Calculated properties

Within optB88-vdW, Nb2C (P-3m1) is found to have a DOS near E_F (about ±0.4 eV) of 0.530 states/eV per atom.

Measurements on NaFeO2 (β, Pna21) find an ordered moment of 4.2 μB (for Fe, 290 K). Within DFT-PBEsol, α-NaFeO2 (R-3m) (remark: not the ground state) is found to have a DOS near E_F (about ±0.4 eV) of 0.625 states/eV per atom, a spin polarisation in the vicinity of the Fermi level of -0.71 % and a maximum atom-resolved spin moment of 3.868 Bohr magnetons.

Within DFT (LDA), Ti3RhMnCo (I4/mmm) is found to have a DOS near E_F (about ±0.4 eV) of 0.860 states/eV per atom and a maximum atom-resolved spin moment of 0.000 Bohr magnetons.

Within hybrid DFT (HSE06), TaVNi6 (Cmmm) is found to have a DOS near E_F (about ±0.4 eV) of 0.349 states/eV per atom, a G_Hill of 104.0 GPa, a Hill-averaged Young's modulus of 272.7 GPa, a largest normal-mode wavenumber at the simulation cell's Brillouin-zone center of 287.2 1/cm, a mixing enthalpy with respect to I4/mmm TaNi3 and I4/mmm VNi3 of 14.11 meV per atom and a polycrystalline Poisson's ratio ν (Hill average) of 0.311.